Relaxed structures from a DFT study of these cases:
- an O vacancy with added H near the interface of orthorhombic Hf0.5Zr0.5O2(100) on amorphous SiO2
- an O vacancy near the interface of orthorhombic Hf0.5Zr0.5O2(100) on amorphous SiO2

They can include metastable forms and reference structures, such as a clean host or a free molecule. Learned potentials proposed many of the starting structures, and made any amorphous part.

A periodic cell (HHf25O173Si37Zr25, charge -1), relaxed in r2SCAN:
261
Lattice="11.3069 0 0 0.0483 11.343 0 0 0 25.8547" pbc="T T T"
O 0.711 1.087 0.011
O 2.987 5.94 0.016
O 6.826 1.039 0.077
O 5.044 7.585 0.139
O 9.769 7.928 0.083
O 9.405 1.892 0.234
O 7.325 8.888 0.163
O 11.248 10.12 0.18
O 0.444 6.704 0.282
O 2.549 10.751 0.266
O 4.937 4.1 0.42
Hf 1.224 4.867 0.846
Hf 3.624 9.101 0.842
Zr 9.104 4.163 0.95
Hf 5.889 2.615 1.204
Zr 2.527 1.414 1.285
Zr 4.597 5.795 1.345
Hf 8.16 7.434 1.347
Zr 6.659 10.695 1.286
Hf 10.391 0.515 1.406
Zr 11.31 8.397 1.408
O 8.705 10.794 1.772
O 10.948 3.924 1.898
O 6.561 6.274 1.853
O 1.956 8.658 1.902
H 4.275 2.202 2.26
O 7.498 3.357 2.376
O 2.772 5.513 2.44
O 5.073 10.018 2.393
O 0.683 1.084 2.504
O 2.003 3.186 2.506
O 8.845 5.61 2.585
O 4.174 7.711 2.611
O 9.679 7.975 2.603
O 6.511 0.988 2.709
O 10.952 10.181 2.756
O 2.806 0.022 2.925
O 0.524 6.696 2.937
O 7.337 8.834 2.882
O 9.676 1.754 3.034
O 5.12 4.471 3.039
Zr 4.632 0.636 3.577
Zr 0.152 2.879 3.604
Zr 6.981 5.201 3.625
Zr 2.376 7.386 3.603
Zr 9.134 9.768 3.704
Hf 3.335 4.079 3.949
Hf 5.574 8.65 3.947
Hf 7.884 1.909 3.996
Hf 10.184 6.394 4.043
Hf 1.152 10.969 4.019
O 10.313 4.348 4.538
O 5.868 6.662 4.543
O 1.309 8.929 4.533
O 3.518 2.098 4.596
O 8.071 11.221 4.562
O 7.249 3.64 5.04
O 2.743 5.853 5.029
O 5.014 10.416 5.012
O 0.449 1.34 5.062
O 9.529 8.164 5.077
O 1.596 3.62 5.241
O 8.414 5.905 5.248
O 3.889 8.15 5.243
O 6.149 1.382 5.332
O 10.663 10.449 5.295
O 6.964 8.926 5.637
O 9.147 2.107 5.739
O 4.643 4.335 5.729
O 0.172 6.608 5.706
O 2.437 11.159 5.711
Zr 2.286 1.88 6.288
Zr 9.066 4.154 6.296
Zr 4.548 6.393 6.251
Zr 0.044 8.704 6.262
Zr 6.811 10.974 6.281
Hf 10.316 0.706 6.619
Hf 1.317 5.197 6.632
Hf 8.067 7.508 6.59
Hf 3.609 9.751 6.595
Hf 5.797 2.959 6.651
O 6.385 6.318 7.138
O 1.891 8.634 7.143
O 4.103 1.823 7.24
O 10.909 4.057 7.184
O 8.635 10.916 7.196
O 0.777 1.194 7.618
O 9.851 8.023 7.645
O 7.573 3.503 7.717
O 3.089 5.734 7.66
O 5.361 10.302 7.656
O 10.999 10.279 7.837
O 8.742 5.758 7.855
O 4.244 8.05 7.865
O 6.495 1.223 7.993
O 1.959 3.462 7.953
O 0.716 6.334 8.343
O 7.471 8.64 8.328
O 9.723 1.831 8.432
O 5.2 4.039 8.438
O 3.029 10.89 8.378
Zr 6.91 5.291 8.917
Zr 2.473 7.492 8.868
Zr 9.185 9.806 8.887
Zr 4.714 0.703 8.969
Zr 0.149 2.95 8.958
Hf 1.181 10.899 9.138
Hf 10.177 6.493 9.175
Hf 5.659 8.771 9.289
Hf 7.891 1.998 9.352
Hf 3.391 4.099 9.356
O 5.665 6.681 9.704
O 1.184 8.836 9.651
O 10.282 4.426 9.833
O 8.206 0.004 9.989
O 3.502 2.035 10.015
O 0.604 1.278 10.128
O 9.579 8.223 10.241
O 2.708 5.885 10.26
O 5.126 10.522 10.269
O 7.273 3.768 10.424
O 8.382 6.047 10.413
O 10.681 10.451 10.37
O 3.864 8.271 10.567
O 6.157 1.521 10.652
O 1.568 3.611 10.651
O 11.293 6.616 11.02
O 6.997 9.01 10.953
O 4.633 4.353 11.076
O 2.228 10.892 11.136
O 9.138 2.272 11.158
Zr 0.124 8.737 11.441
Zr 2.155 1.609 11.53
Zr 9.024 4.344 11.498
Zr 4.438 6.465 11.464
Hf 9.968 0.479 11.678
Zr 6.727 11.021 11.688
Hf 8.222 7.625 11.842
Hf 1.208 5.336 11.859
Hf 5.885 3.102 12.123
O 6.376 6.428 12.174
O 1.811 8.288 12.305
Hf 3.336 9.569 12.305
O 10.851 4.055 12.533
O 0.241 1.54 12.629
O 8.451 11.167 12.615
O 2.985 5.862 12.852
O 9.888 8.241 12.888
O 3.449 1.026 12.988
O 8.774 5.872 13.006
O 10.973 10.395 12.955
O 5.156 10.428 13.096
O 6.063 1.318 13.163
O 7.439 3.864 13.243
O 4.608 7.79 13.212
O 1.892 3.312 13.289
Si 0.273 2.934 13.422
O 7.283 8.348 13.546
O 4.527 3.465 13.613
Si 6.103 7.293 13.588
Si 4.774 0.537 13.797
O 0.778 5.901 13.8
Si 10.345 9.333 14.019
Si 7.815 5.204 14.154
O 2.708 9.908 14.193
Si 2.26 6.163 14.343
Si 3.153 3.541 14.413
O 6.504 6.083 14.643
O 0.309 8.774 14.834
O 11.073 2.741 14.894
O 9.213 9.626 15.136
O 2.869 4.921 15.198
O 2.528 7.48 15.217
Si 1.881 8.972 15.196
O 4.729 0.66 15.429
O 2.862 2.383 15.517
O 8.718 4.984 15.477
O 0.397 0.308 15.985
Si 11.117 1.791 16.196
Si 4.086 1.811 16.404
O 9.564 7.346 16.454
O 9.563 1.607 16.591
O 5.086 3.091 16.591
Si 9.247 8.938 16.614
Si 9.447 5.754 16.714
O 1.797 9.576 16.725
O 10.847 5.008 17.059
Si 0.557 10.518 17.169
O 0.61 2.638 17.316
O 7.526 2.975 17.423
O 7.811 9.116 17.39
O 10.462 9.697 17.4
Si 6.059 3.484 17.819
O 3.657 1.36 17.915
Si 8.788 2.122 17.903
Si 11.148 3.81 18.128
O 8.648 5.509 18.079
O 6.104 5.069 18.177
O 0.766 0.03 18.529
O 8.3 0.821 18.707
O 9.812 3.08 18.731
Si 7.145 8.854 18.864
Si 7.363 5.74 18.989
O 5.577 2.631 19.107
O 5.538 9.028 19.147
O 0.751 4.317 19.333
O 7.355 7.314 19.253
Si 4.247 1.755 19.399
O 1.524 6.819 19.73
O 0.738 9.304 19.939
O 7.916 9.84 19.885
Si 0.42 10.874 20.021
Si 8.618 11.281 20.026
O 4.655 0.417 20.185
O 10.175 11.096 20.308
O 7.512 4.982 20.397
Si 1.23 5.38 20.422
O 3.327 2.564 20.475
O 3.218 8.714 20.503
Si 1.686 8.191 20.578
Si 4.832 8.736 20.601
O 2.59 4.926 21.134
O 1.169 0.3 21.184
O 5.101 4.318 21.214
O 7.973 0.759 21.251
O 5.345 7.354 21.273
Si 3.626 3.782 21.546
O 0.129 5.582 21.595
Si 6.627 4.529 21.669
O 5.308 9.85 21.68
Si 4.768 0.032 21.765
O 1.086 7.962 22.071
O 7.267 3.162 22.203
Si 7.286 1.577 22.422
O 3.372 0.083 22.531
O 5.781 1.004 22.566
Si 1.811 0.437 22.659
O 6.605 5.678 22.809
Si 0.453 6.636 22.798
Si 5.575 6.929 22.826
O 3.575 3.467 23.135
O 1.648 1.904 23.294
O 4.162 6.579 23.502
O 8.193 1.352 23.743
O 1.657 6.134 23.733
O 10.438 6.804 23.695
O 6.267 8.134 23.675
O 1.179 10.75 23.718
Si 2.677 2.722 24.296
Si 2.901 6.824 24.512
O 2.743 8.356 24.991
Si 8.03 1.895 25.238
Si 5.968 8.634 25.164
O 3.515 1.805 25.333
O 1.823 3.618 25.342
Si 10.234 6.415 25.282
Si 1.143 10.944 25.317
O 10.636 4.767 25.477
O 5.224 10.037 25.512
O 7.509 3.387 25.565
O 8.622 5.918 25.805

A periodic cell (HHf25O173Si37Zr25, charge -1), relaxed in r2SCAN:
261
Lattice="11.3069 0 0 0.0483 11.343 0 0 0 25.8547" pbc="T T T"
O 0.671 1.158 0.02
O 2.984 6.014 0.027
O 5.055 7.648 0.148
O 9.771 8.001 0.053
O 6.71 1.236 0.196
O 0.448 6.768 0.247
O 7.331 8.94 0.203
O 11.236 10.183 0.173
O 9.319 1.88 0.279
O 5.01 4.167 0.342
O 2.527 10.795 0.267
Hf 3.615 9.138 0.836
Zr 9.09 4.183 0.879
Hf 1.181 4.926 0.878
Zr 6.693 10.783 1.241
Zr 2.537 1.442 1.314
Zr 4.621 5.835 1.302
Hf 10.382 0.553 1.407
Hf 8.187 7.455 1.353
Zr 11.317 8.461 1.358
H 4.515 0.977 1.507
Hf 5.684 2.75 1.452
O 6.578 6.289 1.843
O 8.675 10.798 1.755
O 10.92 3.863 1.862
O 1.956 8.628 1.87
O 7.524 3.346 2.372
O 2.877 5.48 2.429
O 5.153 10.043 2.36
O 0.712 1.063 2.512
O 1.937 3.205 2.517
O 8.857 5.629 2.566
O 4.172 7.748 2.597
O 9.75 7.968 2.589
O 10.932 10.203 2.745
O 6.457 0.999 2.757
O 5.208 4.353 2.947
O 0.57 6.54 2.888
O 7.388 8.761 2.938
O 2.874 11.287 2.92
O 9.687 1.708 3.065
Zr 4.607 0.601 3.613
Zr 0.144 2.872 3.603
Zr 7.04 5.183 3.6
Zr 2.385 7.33 3.587
Zr 9.147 9.741 3.718
Hf 3.385 3.954 3.868
Hf 5.591 8.616 3.928
Hf 7.899 1.884 4.001
Hf 10.216 6.374 4.02
Hf 1.148 10.942 4.019
O 10.305 4.33 4.528
O 5.843 6.607 4.494
O 1.277 8.872 4.488
O 3.485 2.008 4.614
O 8.062 11.19 4.558
O 7.261 3.616 5.032
O 2.752 5.817 5.008
O 5.013 10.383 5.013
O 0.442 1.314 5.067
O 9.532 8.138 5.067
O 1.621 3.583 5.231
O 8.424 5.886 5.23
O 3.899 8.118 5.231
O 6.135 1.354 5.34
O 10.668 10.419 5.293
O 6.947 8.886 5.646
O 9.14 2.079 5.745
O 4.654 4.277 5.678
O 0.181 6.579 5.689
O 2.42 11.105 5.712
Zr 4.543 6.343 6.212
Zr 2.268 1.853 6.305
Zr 9.067 4.134 6.293
Zr 0.048 8.671 6.257
Zr 6.81 10.943 6.285
Hf 10.315 0.679 6.619
Hf 1.336 5.162 6.603
Hf 8.067 7.478 6.584
Hf 3.611 9.711 6.594
Hf 5.8 2.935 6.652
O 6.385 6.276 7.113
O 1.893 8.594 7.123
O 4.099 1.8 7.241
O 10.914 4.023 7.167
O 8.634 10.882 7.187
O 0.772 1.161 7.626
O 3.097 5.697 7.643
O 9.853 7.995 7.635
O 7.576 3.477 7.715
O 5.361 10.275 7.657
O 8.745 5.732 7.844
O 10.999 10.249 7.835
O 1.954 3.433 7.95
O 4.242 8.02 7.859
O 6.495 1.194 7.993
O 0.719 6.303 8.326
O 7.471 8.606 8.325
O 9.721 1.804 8.429
O 5.198 4.016 8.425
O 3.026 10.861 8.373
Zr 6.909 5.269 8.906
Zr 2.472 7.459 8.855
Zr 9.183 9.778 8.886
Zr 4.71 0.677 8.967
Zr 0.143 2.928 8.955
Hf 1.179 10.873 9.139
Hf 10.185 6.467 9.165
Hf 3.391 4.071 9.349
Hf 5.656 8.746 9.283
Hf 7.89 1.974 9.351
O 1.188 8.809 9.643
O 5.666 6.656 9.693
O 10.278 4.404 9.822
O 3.498 2.01 10.011
O 8.255 11.323 9.982
O 0.595 1.255 10.13
O 2.709 5.858 10.249
O 9.583 8.196 10.232
O 5.122 10.497 10.27
O 7.269 3.747 10.418
O 8.382 6.025 10.403
O 10.681 10.425 10.366
O 1.567 3.588 10.647
O 3.864 8.244 10.561
O 6.157 1.498 10.652
O 7.001 8.991 10.943
O 11.296 6.592 11.01
O 4.631 4.329 11.067
O 2.229 10.872 11.133
O 9.137 2.253 11.152
Zr 0.124 8.713 11.436
Zr 2.15 1.589 11.53
Zr 9.019 4.325 11.493
Zr 4.438 6.441 11.456
Hf 9.971 0.46 11.671
Zr 6.724 10.999 11.688
Hf 8.222 7.605 11.832
Hf 1.208 5.314 11.856
Hf 5.884 3.083 12.123
O 6.374 6.411 12.165
O 1.81 8.268 12.302
Hf 3.337 9.546 12.301
O 10.847 4.039 12.526
O 0.239 1.525 12.631
O 8.45 11.153 12.608
O 2.981 5.85 12.845
O 9.886 8.225 12.881
O 10.971 10.377 12.948
O 3.447 1.022 12.986
O 8.772 5.855 12.999
O 5.15 10.416 13.096
O 6.06 1.304 13.166
O 7.439 3.848 13.239
O 4.606 7.774 13.203
O 1.882 3.304 13.293
Si 0.263 2.92 13.423
O 7.281 8.334 13.534
O 4.525 3.462 13.607
Si 6.102 7.278 13.579
Si 4.768 0.525 13.799
O 0.774 5.891 13.793
Si 10.339 9.319 14.013
Si 7.815 5.19 14.151
O 2.702 9.898 14.184
Si 2.255 6.16 14.337
Si 3.151 3.539 14.408
O 6.502 6.069 14.635
O 0.302 8.764 14.832
O 11.036 2.731 14.888
O 9.205 9.617 15.128
O 2.87 4.921 15.192
O 2.52 7.477 15.213
Si 1.873 8.97 15.194
O 4.719 0.651 15.431
O 2.865 2.385 15.514
O 8.717 4.978 15.476
O 0.387 0.313 15.97
Si 11.104 1.793 16.199
Si 4.084 1.809 16.404
O 9.547 7.346 16.455
O 9.563 1.594 16.633
O 5.102 3.075 16.596
Si 9.239 8.94 16.611
Si 9.438 5.753 16.715
O 1.788 9.586 16.718
O 10.845 5.021 17.062
Si 0.545 10.528 17.161
O 0.612 2.654 17.298
O 7.807 9.126 17.393
O 10.456 9.699 17.392
O 7.535 2.971 17.459
Si 6.06 3.467 17.837
O 3.631 1.374 17.911
Si 8.8 2.128 17.947
Si 11.164 3.823 18.126
O 8.637 5.501 18.076
O 6.095 5.052 18.2
O 0.733 0.067 18.511
O 9.835 3.095 18.749
O 8.308 0.848 18.779
Si 7.151 8.855 18.872
Si 7.359 5.732 18.997
O 5.567 2.606 19.115
O 7.346 7.309 19.241
O 5.55 9.048 19.172
O 0.785 4.332 19.319
Si 4.217 1.758 19.4
O 1.524 6.845 19.71
O 0.796 9.348 19.901
O 7.934 9.828 19.894
Si 0.428 10.904 20.012
Si 8.626 11.27 20.073
O 4.578 0.398 20.172
O 10.184 11.077 20.335
O 7.525 4.987 20.41
Si 1.262 5.401 20.405
O 3.322 2.586 20.483
O 3.241 8.699 20.525
Si 1.699 8.213 20.562
Si 4.851 8.753 20.628
O 2.644 4.974 21.095
O 1.167 0.351 21.169
O 7.981 0.698 21.33
O 5.137 4.29 21.251
O 5.393 7.383 21.301
Si 3.639 3.804 21.55
O 0.169 5.588 21.59
Si 6.663 4.519 21.695
O 5.292 9.883 21.709
Si 4.724 0.059 21.76
O 1.059 8.002 22.039
O 7.329 3.151 22.207
O 3.341 0.123 22.549
O 5.726 1.074 22.512
Si 7.265 1.566 22.452
Si 1.783 0.497 22.654
O 6.635 5.681 22.824
Si 0.465 6.667 22.778
Si 5.619 6.942 22.85
O 3.536 3.514 23.139
O 1.602 1.965 23.287
O 4.202 6.606 23.527
O 1.685 6.199 23.707
O 10.446 6.834 23.67
O 6.315 8.148 23.702
O 1.146 10.818 23.719
O 8.059 1.279 23.828
Si 2.615 2.796 24.298
Si 2.92 6.874 24.506
O 2.778 8.416 24.967
Si 5.992 8.683 25.173
O 3.425 1.867 25.348
Si 7.944 1.977 25.27
O 1.788 3.729 25.327
Si 10.231 6.477 25.262
Si 1.125 11.026 25.316
O 7.657 3.539 25.387
O 10.644 4.833 25.486
O 5.261 10.102 25.501
O 8.631 5.993 25.785

A periodic cell (HHf25O173Si37Zr25, charge +2, net moment 1 μB), relaxed in r2SCAN:
261
Lattice="11.3069 0 0 0.0483 11.343 0 0 0 25.8547" pbc="T T T"
O 2.962 5.964 0.032
O 5.044 7.594 0.142
O 9.751 7.928 0.091
O 6.736 1.067 0.242
O 7.332 8.877 0.166
O 11.219 10.129 0.181
O 9.335 1.903 0.277
O 0.444 6.744 0.274
O 2.497 10.78 0.297
O 4.921 4.151 0.364
Hf 1.215 4.905 0.808
Hf 3.589 9.111 0.806
Zr 9.154 4.158 0.946
Zr 2.397 1.506 1.205
Hf 5.959 2.838 1.313
Zr 4.598 5.823 1.313
Hf 8.172 7.399 1.346
Zr 6.728 10.622 1.312
Hf 10.375 0.526 1.396
Zr 11.304 8.416 1.401
O 8.69 10.805 1.79
H 4.302 1.823 1.878
O 10.986 3.912 1.9
O 6.564 6.217 1.857
O 1.943 8.695 1.922
O 7.622 3.391 2.422
O 5.088 10.18 2.402
O 0.673 1.109 2.473
O 2.076 3.192 2.512
O 2.88 5.554 2.494
O 8.868 5.632 2.584
O 4.181 7.813 2.581
O 9.678 7.994 2.612
O 6.347 1.13 2.766
O 7.313 8.849 2.839
O 10.951 10.208 2.76
O 2.835 0.125 2.893
O 5.186 4.183 2.942
O 0.552 6.688 2.933
O 9.689 1.73 3.064
Zr 0.173 2.89 3.617
Zr 7.019 5.177 3.645
Zr 2.394 7.424 3.607
Zr 9.17 9.762 3.739
Zr 4.616 0.607 3.766
Hf 5.582 8.639 3.933
Hf 7.905 1.879 4.018
Hf 3.364 4.142 3.986
Hf 10.211 6.399 4.045
Hf 1.185 10.98 3.993
O 10.334 4.35 4.537
O 5.806 6.616 4.463
O 1.325 8.957 4.545
O 8.021 11.19 4.534
O 3.625 2.157 4.58
O 7.253 3.61 5.047
O 5.037 10.39 5.044
O 0.492 1.335 5.05
O 2.732 5.881 5.052
O 9.538 8.165 5.086
O 1.637 3.617 5.231
O 8.411 5.898 5.234
O 3.902 8.158 5.243
O 10.67 10.46 5.292
O 6.149 1.344 5.393
O 6.958 8.882 5.626
O 2.539 11.197 5.644
O 9.162 2.094 5.737
O 4.676 4.364 5.707
O 0.176 6.621 5.711
Zr 2.301 1.891 6.301
Zr 9.076 4.149 6.306
Zr 4.554 6.41 6.27
Zr 0.047 8.712 6.277
Zr 6.836 10.94 6.326
Hf 10.34 0.713 6.631
Hf 1.323 5.205 6.636
Hf 8.086 7.498 6.608
Hf 3.609 9.745 6.631
Hf 5.807 2.965 6.668
O 6.402 6.319 7.121
O 10.918 4.052 7.178
O 1.89 8.664 7.161
O 8.659 10.918 7.186
O 4.108 1.836 7.26
O 0.813 1.192 7.607
O 7.587 3.499 7.713
O 3.099 5.737 7.652
O 9.864 8.026 7.659
O 5.372 10.297 7.704
O 11.005 10.284 7.847
O 1.965 3.469 7.949
O 8.763 5.757 7.856
O 4.245 8.049 7.871
O 6.497 1.218 8.012
O 0.725 6.343 8.334
O 7.476 8.656 8.317
O 9.742 1.833 8.427
O 5.215 4.055 8.422
O 3.037 10.905 8.357
Zr 6.924 5.292 8.923
Zr 2.472 7.476 8.877
Zr 9.191 9.805 8.898
Zr 4.724 0.704 8.997
Zr 0.16 2.964 8.968
Hf 1.197 10.911 9.142
Hf 10.197 6.497 9.197
Hf 5.67 8.769 9.308
Hf 7.907 1.992 9.356
Hf 3.41 4.094 9.359
O 5.686 6.702 9.693
O 1.216 8.843 9.703
O 10.338 4.454 9.867
O 3.524 2.039 10.023
O 8.254 11.335 9.987
O 0.599 1.29 10.128
O 2.723 5.873 10.246
O 9.601 8.229 10.251
O 7.288 3.762 10.408
O 8.406 6.042 10.409
O 5.022 10.505 10.38
O 10.689 10.457 10.38
O 1.595 3.592 10.648
O 3.847 8.261 10.557
O 6.173 1.502 10.651
O 7.002 9.027 10.938
O 0.077 6.679 11.03
O 4.661 4.36 11.061
O 2.235 10.93 11.063
O 9.145 2.265 11.152
Zr 2.157 1.623 11.537
Zr 9.018 4.339 11.52
Zr 4.45 6.45 11.472
Zr 0.098 8.787 11.453
Hf 9.995 0.495 11.696
Zr 6.774 11.029 11.715
Hf 8.214 7.614 11.846
Hf 1.194 5.296 11.857
Hf 5.896 3.095 12.124
Hf 3.524 9.703 12.12
O 6.388 6.417 12.161
O 1.92 8.448 12.376
O 10.849 4.029 12.536
O 0.254 1.523 12.64
O 8.481 11.176 12.635
O 2.966 5.866 12.815
O 3.477 0.881 12.936
O 9.876 8.243 12.867
O 8.78 5.865 13.004
O 10.978 10.368 12.963
O 6.087 1.313 13.16
O 7.443 3.865 13.229
O 4.626 7.791 13.174
O 5.227 10.401 13.162
O 1.878 3.281 13.298
Si 0.253 2.912 13.454
O 7.291 8.342 13.528
O 4.489 3.394 13.563
Si 6.109 7.286 13.585
Si 4.815 0.531 13.817
O 0.783 5.884 13.786
Si 10.316 9.313 14.032
O 2.568 9.825 13.98
Si 7.824 5.198 14.168
Si 2.269 6.134 14.328
Si 3.146 3.504 14.418
O 6.502 6.073 14.631
O 0.279 8.683 14.797
O 10.999 2.711 14.9
Si 1.84 8.906 15.13
O 2.897 4.903 15.171
O 2.556 7.461 15.175
O 9.205 9.618 15.151
O 4.723 0.659 15.433
O 2.845 2.346 15.504
O 8.724 4.976 15.478
O 0.368 0.303 15.962
Si 11.054 1.767 16.219
Si 4.074 1.813 16.419
O 9.563 7.336 16.439
O 9.515 1.551 16.645
O 5.052 3.111 16.576
Si 9.265 8.925 16.639
O 1.849 9.609 16.594
Si 9.441 5.75 16.73
O 10.836 4.998 17.072
Si 0.598 10.509 17.13
O 0.566 2.615 17.32
O 7.494 3.012 17.389
O 7.851 9.12 17.434
O 10.529 9.656 17.371
Si 6.03 3.517 17.808
O 3.635 1.362 17.913
Si 8.723 2.139 17.925
Si 11.12 3.794 18.142
O 8.625 5.525 18.082
O 6.08 5.099 18.178
O 0.93 11.304 18.499
O 9.769 3.088 18.734
O 8.15 0.901 18.773
Si 7.155 8.864 18.901
Si 7.344 5.753 19.002
O 5.541 2.661 19.092
O 5.541 9.036 19.15
O 0.742 4.285 19.34
O 7.358 7.324 19.298
Si 4.228 1.766 19.395
O 1.48 6.809 19.716
O 7.9 9.871 19.922
O 0.662 9.28 19.988
Si 0.416 10.864 19.976
Si 8.592 11.32 20.035
O 10.173 11.175 20.135
O 4.641 0.42 20.164
O 7.491 4.966 20.397
Si 1.219 5.365 20.41
O 3.186 8.716 20.445
O 3.305 2.56 20.482
Si 1.663 8.178 20.563
Si 4.798 8.741 20.58
O 2.591 4.942 21.125
O 1.127 0.294 21.166
O 5.097 4.287 21.257
O 5.3 7.358 21.269
O 8.065 0.737 21.354
Si 3.607 3.781 21.541
O 0.127 5.555 21.602
Si 4.735 0.042 21.742
Si 6.628 4.518 21.682
O 5.238 9.848 21.687
O 1.138 7.923 22.087
O 7.283 3.162 22.242
Si 7.273 1.571 22.444
O 3.342 0.142 22.52
O 5.762 1.008 22.53
Si 1.772 0.448 22.626
O 6.595 5.688 22.809
Si 0.457 6.614 22.785
Si 5.561 6.933 22.808
O 3.517 3.473 23.142
O 1.565 1.909 23.283
O 4.155 6.586 23.52
O 10.441 6.81 23.688
O 6.249 8.145 23.67
O 1.17 10.748 23.706
O 8.069 1.324 23.84
O 1.63 6.1 23.772
Si 2.628 2.693 24.261
Si 2.883 6.823 24.495
O 2.729 8.36 24.998
Si 5.971 8.636 25.154
O 3.427 1.725 25.292
Si 7.929 1.881 25.314
Si 10.241 6.434 25.263
Si 1.11 10.945 25.292
O 1.835 3.542 25.427
O 10.685 4.784 25.486
O 5.254 10.048 25.569
O 7.445 3.394 25.654
O 0.638 1.093 25.838
O 8.645 5.894 25.8
